According to MACE-MPA-0+D3(BJ) (machine-learned potential), Ca2BiSbO6 (R-3) has a bulk modulus of 127 GPa.
According to PBEsol, InSeO3F (P-1, #2) has a bulk modulus of 46 GPa.
At the MACE-MPA-0 (machine-learned potential) level, V4Pt5Pd (P4/mmm) shows a bulk modulus of 228 GPa.
According to PET-OMat-S (machine-learned potential), monoclinic W$_{2}$Ga$_{2}$Al$_{7}$ (C2/m) has a bulk modulus of 110 GPa.
At the PET-MAD-S 1.6 (machine-learned potential) level, hexagonal HfV$_{6}$Ge$_{6}$ (P6/mmm) shows a bulk modulus of 152 GPa.
At the PET-MAD-S 1.6 (machine-learned potential) level, CaSn3Se4 (Pm-3m) shows a bulk modulus of 51 GPa.
At the PET-OMat-S (machine-learned potential) level, Ti4CoCu3 (I4mm) shows a bulk modulus of 133 GPa.
At the PBEsol level, rhombohedral LaNiCuGa (R3m) shows a bulk modulus of 88 GPa.